SmPt2Ge2 [No. 129], (1 0 1) slab | r²SCAN | surface energy γ: 1.20 J/m^2
monoclinic CuPd(HCO<sub>3</sub>)(NO<sub>3</sub>)<sub>3</sub> [P2<sub>1</sub>], (101) facet | r2SCAN+U+rVV10 (remark: perhaps lowered by a distortion) | surface energy γ: 0.28 J/m^2
hexagonal Ti<sub>2</sub>TaMoC<sub>4</sub> [P6<sub>3</sub>/mmc], (10-11) facet | r²SCAN | surface energy γ: 2.73 J/m^2
tetragonal Rh<sub>2</sub>AlGe [P4/mmm], (001) facet | r²SCAN | surface energy γ: 0.65 J/m^2
orthorhombic ThHfZrN<sub>4</sub> [Cmc2<sub>1</sub>], (110) facet | r²SCAN | surface energy γ: 1.57 J/m^2
monoclinic Ca<sub>3</sub>V<sub>2</sub>O<sub>8</sub> [C2/m], (201) facet | r2SCAN+U | surface energy γ: 0.71 J/m^2
As2SeS2 [C2/m], (20-1) surface | r2SCAN+rVV10 | surface energy γ: 0.30 J/m^2
orthorhombic LiHf<sub>2</sub>N<sub>3</sub> [Immm], (001) facet | r²SCAN | surface energy γ: 1.36 J/m^2
rhombohedral NaMo<sub>2</sub>(PO<sub>4</sub>)<sub>3</sub> [R-3c], (10-14) facet | r2SCAN+rVV10 | surface energy γ: 1.07 J/m^2
monoclinic K<sub>4</sub>PtO<sub>5</sub> [C2], (20-3) facet | r²SCAN | surface energy γ: 0.31 J/m^2
cubic SnGe<sub>7</sub> [P-43m], (110) facet | r²SCAN | surface energy γ: 1.05 J/m^2
Na2Pt8P [Amm2], (160) surface | r²SCAN | surface energy γ: 1.32 J/m^2
In2O3 [Pnma], (110) surface | r²SCAN | surface energy γ: 0.82 J/m^2
cubic Ir<sub>2</sub>FeGa [Fm-3m], (211) facet | r²SCAN | surface energy γ: 2.17 J/m^2
trigonal MgCd<sub>8</sub>TeS<sub>8</sub> [P-31m], (2-1-12) facet | r²SCAN | surface energy γ: 0.33 J/m^2
monoclinic Rb<sub>3</sub>Ca<sub>2</sub>SbO<sub>6</sub> [C2/m], (10-1) facet | r²SCAN | surface energy γ: 0.48 J/m^2
hexagonal LaCu<sub>2</sub>Si [P6<sub>3</sub>/mmc], (0001) facet | r²SCAN | surface energy γ: 1.10 J/m^2
strontium cobalt tantalum oxide Sr2CoTaO6 [P-62c, no. 190], (10-11) face, spin-unpolarized | r²SCAN | surface energy γ: 1.54 J/m^2
trigonal V<sub>3</sub>AuC<sub>2</sub> [P-3m1], (0001) facet | r²SCAN | surface energy γ: 0.97 J/m^2
tetragonal LiCu<sub>2</sub>PSe<sub>4</sub> [I-4], (213) facet | r2SCAN+rVV10 (remark: may be polar) | surface energy γ: 0.53 J/m^2
monoclinic Ba<sub>2</sub>GaGeN [P2<sub>1</sub>/m], (100) facet | r2SCAN+rVV10 | surface energy γ: 0.52 J/m^2
cubic Nb<sub>2</sub>Co<sub>3</sub>Rh<sub>3</sub> [Im-3m], (111) facet | r²SCAN | surface energy γ: 2.34 J/m^2
monoclinic TaSbO<sub>5</sub> [P2<sub>1</sub>/c], (11-1) facet | r²SCAN | surface energy γ: 1.23 J/m^2
tetragonal Sc<sub>2</sub>Si<sub>2</sub>O<sub>7</sub> [P4<sub>3</sub>2<sub>1</sub>2], (201) facet | r²SCAN | surface energy γ: 1.44 J/m^2